Simulation summary

According to r²SCAN, Al$_{4}$PtNiCo$_{2}$ (space group R$\bar{3}$m) has a bulk modulus B of 177 GPa. At the r²SCAN level, La12SnSi5 (space group Immm) shows a La 5d orbital occupancy per atom of 2.2, a lanthanum 5d band centre (filled states only, Fermi level at zero) of -1.45 eV, a La 4f orbital occupancy per atom of 0.1, a lanthanum 4f band centre (filled states only, Fermi level at zero) of -1.22 eV, a Sn 5s orbital occupancy per atom of 1.4 and a tin 5s band centre (filled states only, Fermi level at zero) of -6.99 eV. According to r2SCAN+U, K3Mg2CoF9 (space group P-3m1) has a K 3p orbital occupancy per atom of 6.0, a barycentre of the filled part of the K 3p band referenced to the valence band edge E$_{v}$ of -11.60 eV, a Co 3d orbital occupancy per atom of 7.1, a barycentre of the filled part of the Co 3d band referenced to the valence band edge E$_{v}$ of -2.12 eV, a F 2p orbital occupancy per atom of 5.8 and a barycentre of the filled part of the F 2p band referenced to the valence band edge E$_{v}$ of -3.57 eV. At the HSE level, Dy$_{2}$RbCl$_{7}$ (space group Pnma) (remark: 4f levels left out) shows a computed E$_{g}$ of 5.8 eV.